First-principles data

When B19 TiPd in Pmma is calculated with GGA-PBEsol, the lowest optical phonon at the zone centre (negative if imaginary) is 78.18 cm⁻¹.
When ZrPbO3 in Cm, No. 8 is calculated with evGW0@r2SCAN, the theoretical band gap is 3.44 eV.